DFT results

Within DFT (PBEsol), neutral Ti_Co (next to 5 Co, 1 Ni and 7 Ti) in NiCo6Ti5 [C2/m, #12] (24-atom supercell, referenced to the pure elements) is found to have a formation enthalpy of 1.30 eV.
Within DFT (PBEsol), neutral Vac_Sc in Sn2Pt2NbSc [Pmn21, #31] (24-atom supercell, referenced to the pure elements) is found to have a formation enthalpy of 4.46 eV.
Within DFT (PBEsol), a neutral Ge vacancy (4-fold site) in SnGe3Si2N8 [C2/m] (28-atom cell, from the pure elements) (remark: doubtful: the cell isn't fully relaxed) is found to have a formation enthalpy of 7.79 eV.
Neutral Vac_Mg (next to 1 S and 3 Te) in Mg2STe [R3m, #160] (64-atom supercell, referenced to the pure elements) was studied in DFT (r2SCAN), where its formation enthalpy equals 3.84 eV.
Within DFT (r2SCAN), neutral Sn_Si (site 2 of 9) in SnGe6Si9 [Pm, #6] (32-atom supercell, referenced to the pure elements) is found to have a formation enthalpy of 0.55 eV.
Within hybrid DFT (HSE06), neutral W_Ta in MoW2Ta [Immm, #71] (36-atom supercell, referenced to the pure elements) (remark: doubtful: it includes the strain energy of another functional's geometry) is found to have a formation enthalpy of 0.40 eV.
Within DFT (r2SCAN), neutral Vac_Pd (12-fold site) in GaPd5Zr [P4/mmm, #123] (28-atom supercell, referenced to the pure elements) is found to have a formation enthalpy of 2.10 eV.
Neutral W_Mo in MoW4 [I4/m, #87] (supercell size: 25 atoms, chemical potential limit: W-rich) was studied in rev-vdW-DF2 (remark: doubtful: it includes the strain energy of another functional's geometry), where its formation enthalpy equals 0.00 eV.